r2SCAN+rVV10 predicts that a neutral native Co interstitial in YbCoIn₅ [P4/mmm] (28 atoms/cell) (remark: doubtful: the average over energy may be far from the value at the Fermi level itself, and can even change the other way) has a density of states N(E) averaged over approximately E_F ± 0.4 eV of 1.224 states/eV per atom.

MACE-MPA-0+D3(BJ) (machine-learned potential) predicts that TiRuAl₂ [F4̄3m] has a V/N of 14.3 A^3/atom.

DFT (r2SCAN) gives a neutral Ca vacancy defect in BaCaGa₂Si₂ [P6₃/mmc] (36 atoms/cell) a density of states N(E) averaged over approximately E_F ± 0.4 eV of 0.320 states/eV per atom.

hybrid DFT (HSE06) predicts that the (100) surface of VCr2Mn [I4/mmm] (10.0 Å film) has an electron work function of 4.95 eV.

PET-OMAD-S (machine-learned potential) gives the (112̄0) face of CdGaSbSe [R3m] (6.5 Å thick layer) a surface formation energy of 0.42 J m⁻².

DFT (r2SCAN) predicts that Ge substituting for Si (4-fold site) in Co3Si7 [Im-3m] (3.57% Ge) has a calculated largest energy gap near the Fermi level of 0.252 eV and a calculated occupied-unoccupied gap of 0.252 eV.

hybrid DFT (HSE06) predicts that Ag₄GeSb₃Te₈ [R3̄m] has a formation enthalpy of -0.10 eV per atom.

hybrid DFT (HSE06) gives the (110) surface of Mg2C [Fm-3m] (11.5 Å film) a calculated E_g of 1.18 eV.

DFT (r2SCAN) predicts that the (110) surface of ZrNbMn2 [Fm-3m] (8.7 Å film) has a calculated E_g of 0.00 eV.

rVV10 gives the (100) face of HfTi₂Al₂ [P4/mbm] (14.7 Å thick layer) an electron work function of 4.08 eV.

DFT (r2SCAN) gives the (100) face of VO₂ [Cmcm] (8.4 Å thick layer) an average nearest-neighbor distance of 1.739 angstrom, a vertical distance between the film's topmost and bottommost nuclei of 7.883 angstrom and a minimum interatomic distance of 1.675 angstrom.

DFT (PBEsol) predicts that K₃In₂Br₅ [I4/mmm] has a formation enthalpy of -1.39 eV per atom.